DFT results

Q: What does r2SCAN+rVV10 give for the reaction SiH2I2 → SiH2I* + I* (dissociative adsorption) on clean Si(100) p(2×2) with buckled dimers (1.18 nm² cell)?
A: The length of the new Si-Si bond in the product is 2.33 Å and the length of the new I-Si bond in the product is 2.49 Å.

Task: estimate the RPBE//rev-vdW-DF2 result for the reaction Al(CH3CH(CH2)CH3)3* → Al(CH3CH(CH2)CH3)2* + CH3CH(CH2)CH3* on Al-terminated RuAl(100) precovered with 2.5 (Cp) per nm² (1.61 nm² cell).
Answer: energy of the transition state relative to the gas-phase reactant 2.44 eV

Q: What does DFT-r2SCAN give for an O atom (bonded to 2 Ga and 1 Zn; 3.44 Å from the defect) at interstitial H (charge -1; as a hydroxyl; nearest metals Ga at 2.4 Å, Zn at 2.4 Å, Ga at 2.5 Å, Ga at 2.5 Å and In at 2.8 Å) in amorphous In-Ga-Zn-O (In:Ga:Zn = 1:4:1) (remark: not checked against measurements; a learned potential made the glass; metals trap two of the electrons, and in HSE06 such forms are almost never as stable as charge +1; without the cell's charged background, about 0.2 eV higher per unit of positive charge; with the core hole its sign may differ)?
A: The initial-state O 1s binding-energy shift (relative to its element's mean in the defect-free film) is 0.11 eV and the initial-state O 1s binding-energy shift (relative to the same atom without the defect) is -0.08 eV.

Task: estimate the DFT-r2SCAN result for diffusion of the Nb$_\text{Sn}$-Va$_\text{Sn}$ complex in rutile SnO$_2$ (path: the lowest for long-range travel along one line, charge -3) (remark: not checked against measurements).
Answer: migration barrier at a hydrostatic volume change of -1.5% 3.850 eV, migration barrier at a hydrostatic volume change of +1.5% 3.833 eV, migration barrier at -2% biaxial strain in the (001) plane 3.818 eV, migration barrier at +2% biaxial strain in the (001) plane 3.679 eV, migration barrier at -1% strain under uniaxial stress along [100] in the most favourable orientation 3.752 eV and migration barrier at +1% strain under uniaxial stress along [100] in the most favourable orientation 3.746 eV